According to r2SCAN+rVV10, MoOF4 adsorbed on a full inhibitor layer of acetylacetone (enol) (bound by Hacac + OH* → C5H7O2* + H2O; 3.6 per nm²) on amorphous Al2O3 with 7.2 OH per 100 Å² of surface (1.11 nm² surface unit cell) (remark: one patch of a glass that a learned potential made; the slab has a lower form) has a closest approach of the molecule's Mo to any inhibitor C atom of 2.88 angstrom, a precursor Mo height above the top non-hydrogen atom of the undisturbed layer of 0.7 angstrom and a net molecular charge in the adsorbed state (Bader partitioning) of -0.16 e.